compound  space group  system  functional  result
Sr₃As₂S₆  P2₁/c  -  G0W0 from r2SCAN  calculated QP gap at the G0W0 level 3.20 eV
Ti3P-type Ta₃Si  -  H interstitial (Hᵢ)  r²SCAN  E_bind (single H interstitial) 0.41 eV; relaxation volume of one H interstitial 2.2 Å3; H-induced change in net cell magnetic moment (one atom added) 0.00 Bohr magnetons